Calculated properties

low-density amorphous InGaZnO4 (mass density 5.24 g/cm³) containing an O_i defect, at a site where it rests at charge 0 as a peroxide ion, with O bonded to Ga at 1.93 Å, Zn at 2.25 Å, In at 2.48 Å, and O bonded to Zn at 2.11 Å, In at 2.15 Å, Zn at 2.38 Å, Fermi level at the conduction band minimum, against ½O2; HSE06 (relaxed in HSE06) (remark: a learned potential made the glass; not checked against measurements, and a related check on crystals missed; one site in one model); formation energy in charge state 0: 0.73 eV; formation energy in charge state -2: -1.66 eV
α-cristobalite SiO2(101) with a single-silanol density of 4.9 nm⁻², band of the Hf-O stretch of OH bonded to Hf (the higher in wavenumber of 2 such; one mode per cell) at the reacting site after the step Hf-O-H* + SiCl4 → Hf-O-SiCl3* + HCl (earlier: HfCl4 binds at O-H and loses Cl as HCl, then H2O replaces the grafted group's Cl with OH, releasing HCl (three times)), 1.6 nm² cell; PBEsol (remark: not checked against measurements; a dipole slope is far from the other methods'; the product may have lower forms); IR intensity per cell with the field normal to the surface: 3.2 km/mol